Computed values

Calculations on 5L MoS₂ (AbA CaC AcA CaC AbA) (sites lettered from the bottom, anions in capitals) with rev-vdW-DF2 with spin-orbit coupling (remark: not checked against measurements) yield a ⟨φ⟩_2 − ⟨φ⟩_1 (layer averages of the electrostatic potential at the atoms, numbered from the lowest layer) of 69.7 mV, a ⟨φ⟩_3 − ⟨φ⟩_2 (layer averages of the electrostatic potential at the atoms, numbered from the lowest layer) of -0.2 mV, a ⟨φ⟩_4 − ⟨φ⟩_3 (layer averages of the electrostatic potential at the atoms, numbered from the lowest layer) of 0.2 mV and a ⟨φ⟩_5 − ⟨φ⟩_4 (layer averages of the electrostatic potential at the atoms, numbered from the lowest layer) of -69.7 mV. Calculations on 4L-WSe₂ with an AbA–BcB–CaC–AbA stacking sequence (sites lettered from the bottom, anions in capitals) with LDA (remark: not checked against measurements) yield a ⟨φ⟩_2 − ⟨φ⟩_1 (layer averages of the electrostatic potential at the atoms, numbered from the lowest layer) of -52.0 mV, a ⟨φ⟩_3 − ⟨φ⟩_2 (layer averages of the electrostatic potential at the atoms, numbered from the lowest layer) of -65.6 mV and a ⟨φ⟩_4 − ⟨φ⟩_3 (layer averages of the electrostatic potential at the atoms, numbered from the lowest layer) of -78.0 mV. With LDA, we obtain for a 5-layer stack of WS2 in AbA BcB AbA BcB AbA stacking (sites lettered from the bottom, anions in capitals) (remark: not checked against measurements) a ⟨φ⟩_2 − ⟨φ⟩_1 (layer averages of the electrostatic potential at the atoms, numbered from the lowest layer) of -65.6 mV, a ⟨φ⟩_3 − ⟨φ⟩_2 (layer averages of the electrostatic potential at the atoms, numbered from the lowest layer) of 76.6 mV, a ⟨φ⟩_4 − ⟨φ⟩_3 (layer averages of the electrostatic potential at the atoms, numbered from the lowest layer) of -76.6 mV and a ⟨φ⟩_5 − ⟨φ⟩_4 (layer averages of the electrostatic potential at the atoms, numbered from the lowest layer) of 65.6 mV.